Formula, Symmetry, Theory, dNN(Ba–Cl) [Å], dNN(Ba–Sb) [Å]
Ba5Sb3Cl, P63/mcm, r2SCAN+rVV10, 3.24, 3.47